Within DFT (PBEsol), the band of the rock of NH2 bonded to Si (2 modes per cell) at the reacting site after the step N-H* + HfCl4 → N-HfCl3* + HCl on Si(100)-(2×1) with 0.5 ML NH<sub>2</sub> and 0.5 ML H (one of each on every dimer, NH<sub>2</sub> all on one side of the row) (1.2 nm² cell) (remark: the product may have lower forms) is found to have an intensity-weighted centroid of the harmonic frequencies of 804 cm⁻¹.

Within rev-vdW-DF2, the band of the umbrella of CH3 bonded to Si (3 modes per cell) at the reacting site after the step N-H* + SiMe3(NMe2) → N-SiMe3* + HNMe2 on SiO<sub>2</sub>(101) (α-cristobalite, 4.9 NH<sub>2</sub>/nm²) (1.6 nm² cell) (remark: such values missed their lab check in r2SCAN+rVV10; one of several forms of this termination; the product may have lower forms) is found to have an intensity-weighted centroid of the harmonic frequencies of 1227 cm⁻¹.